Calculated properties

BaAu2Bi2(103) surface [I4/mmm]; r2SCAN+rVV10; E_surf 0.71 J/m2
FeCo3Ni4 [I4/mmm]; r²SCAN; formation enthalpy -0.06 eV per atom
Hf3SiO8 [P-43m]; r²SCAN; density ρ 9.20 g/cm³; cohesive energy 7.43 eV per atom
As2Te2Se [P21/c]; r2SCAN+rVV10; density ρ 5.52 g/cm³; energy relative to competing phases 6 meV atom⁻¹; cohesive energy 2.81 eV per atom